Computed values

DFT-r2SCAN run on Na2YPuO4 [P2/m] finished: hole mass (along b) = 31 m_e, hole mass (at 6° from c) = 34 m_e
r2SCAN+rVV10 run on MgHgI2 [R-3m] finished: hole mass (in the ab plane) = 0.93 m_e, hole mass (along c) = 19 m_e
r2SCAN+rVV10 run on HfNb6Cl18 [R-3] finished: hole mass (in the ab plane) = 14 m_e, hole mass (along c) = 6.0 m_e
r2SCAN+rVV10 run on La(NO3)3 [P21/c] finished: hole mass (along b) = 7.3 m_e, hole mass (along [101]) = 19 m_e
r2SCAN+rVV10 run on YAgSe2 [R-3m] finished: hole mass (in the ab plane) = 0.56 m_e, hole mass (along c) = 0.68 m_e
r2SCAN+rVV10 run on TlNpBr4 [C2/c] finished: hole mass (along b) = 3.5 m_e, hole mass (along a) = 16 m_e
r2SCAN+rVV10 run on RbCdInBr6 [P312] finished: hole mass (in the ab plane) = 3.6 m_e
DFT-r2SCAN run on NaCdZr2F11 [C2/m] finished: hole mass (along b) = 1.0 m_e, hole mass (along c) = 31 m_e
DFT-r2SCAN run on rubidium polyphosphate (RbPO3) [P21/c] finished: hole mass (along b) = 13 m_e, hole mass (at 8° from the normal to the bc plane) = 14 m_e
DFT-r2SCAN run on Zn2AsCl [I-42d] finished: hole mass (in the ab plane) = 2.4 m_e, hole mass (along c) = 1.4 m_e
r2SCAN+rVV10 run on Sr3GeO [Pnma] finished: hole mass (along c) = 0.25 m_e, hole mass (along a) = 0.27 m_e, hole mass (along b) = 0.28 m_e
r2SCAN+rVV10 run on C14H16F2N2O3 [P-1] finished: hole mass (at 2° from b) = 2.9 m_e
r2SCAN+rVV10 run on HgInGaTe4 [I-4] finished: hole mass (in the ab plane) = 0.46 m_e, hole mass (along c) = 0.53 m_e
r2SCAN+U+rVV10 run on Ni(OH)F [R3m] finished: hole mass (in the ab plane) = 2.0 m_e
DFT-r2SCAN run on SrTb2S4 [Pnma] finished: hole mass (along a) = 0.52 m_e, hole mass (along c) = 1.4 m_e, hole mass (along b) = 2.5 m_e
r2SCAN+rVV10 run on TlInAl2Br8 [R-3] finished: hole mass (in the ab plane) = 3.0 m_e, hole mass (along c) = 1.6 m_e
r2SCAN+rVV10 run on Cs4RbNaBi2 [P-6m2] finished: hole mass (in the ab plane) = 2.2 m_e, hole mass (along c) = 7.5 m_e
r2SCAN+rVV10 run on LiBaLuSe3 [Cmcm] finished: hole mass (along c) = 0.40 m_e, hole mass (along a) = 1.0 m_e, hole mass (along b) = 1.2 m_e
r2SCAN+U run on Sr2Fe2O5 [Pbam] finished: hole mass (along b) = 2.6 m_e, hole mass (along c) = 4.4 m_e, hole mass (along a) = 4.9 m_e
DFT-r2SCAN run on calcium wolframate (CaWO4) [Cmc21] finished: hole mass (along a) = 1.4 m_e, hole mass (along c) = 6.9 m_e
DFT-r2SCAN run on ScGaAl2S6 [C2/c] finished: hole mass (at 18° from a) = 0.62 m_e, hole mass (at 18° from the normal to the ab plane) = 2.5 m_e, hole mass (along b) = 9.3 m_e
r2SCAN+U+rVV10 run on UTiI6 [C2/m] finished: hole mass (at 4° from [101]) = 4.2 m_e, hole mass (along b) = 5.2 m_e, hole mass (at 2° from [10−1]) = 7.0 m_e
r2SCAN+U run on CaSc2VO6 [P1] finished: hole mass (at 15° from [01−1]) = 8.8 m_e, hole mass (at 21° from [1−10]) = 11 m_e, hole mass (at 9° from [101]) = 22 m_e
r2SCAN+rVV10 run on C9H13ClN2O6 [P21] finished: hole mass (along b) = 2.3 m_e